Simulation summary

| Crystal | Symmetry | System | Method | Remark | Result |
|---|---|---|---|---|---|
| GeHf2N4 | Pm | - | PBEsol | - | volume 15 Å³ per atom |
| Sc3InAlN5 | R3m | - | PBEsol | - | computed band gap 0.8 eV |
| TaMoRu3Co3 | Pm | - | SevenNet-l3i5 (machine-learned potential) | - | energy of formation -0.1 eV per atom |
| ZrTa2TiSi4 | Pmmm | at 1.5 GPa | revPBE | - | density of states within about 0.2 eV of the Fermi level 0.477 states/eV per atom |
| molybdenum diselenide | - | two-dimensional (2D) nanosheet | HSE06@PBE | - | ionization potential 5.4 eV |
| Pb3S2Se | P-3m1 | - | PET-OMat-S (machine-learned potential) | - | volume 28 Å³ per atom |
| Mn2Au3Ni3 | P-4m2 | on the lattice of Mn2Pd3Ni3 | PBE | doubtful | density of states within about 0.2 eV of the Fermi level 0.278 states/eV per atom; spin polarisation near the Fermi level 25.30 % |
| KNaLi2Se2 | P4mm | +2% (001) biaxial strain | GW (G₀W₀@PBE) | - | computed smallest direct gap 3.630 eV |
| stannic oxide | - | two-dimensional (2D) nanosheet | rev-vdW-DF2 | - | lowest optical phonon at the zone centre (negative if imaginary) 367.6 cm⁻¹ |
| cubic STO | Pm-3m | - | PW91 | doubtful | hole mass (harmonic mean over directions) 1.121 m_e |
| K2TaNbO6 | Pm | - | PBEsol | - | energy of formation -2.7 eV per atom |
| Cd6S5Se | P3m1 | - | HSE06@PBE | - | computed band gap 1.7 eV |
| Hf2ZrSiO8 | R3m | - | MACE-MPA-0 (machine-learned potential) | - | energy of formation -3.1 eV per atom |
| Ba6AgIn | P-6m2 | - | PBEsol | - | density of states within about 0.2 eV of the Fermi level 1.427 states/eV per atom |
| TiCoCuAl | P4mm | - | PBE | - | density of states within about 0.2 eV of the Fermi level 0.691 states/eV per atom; mean Fermi velocity 3.017 10⁵ m/s |
| Pb2HfSnO6 | P4/mmm | at 5 GPa | r²SCAN | - | mean electron mass 0.29 electron masses |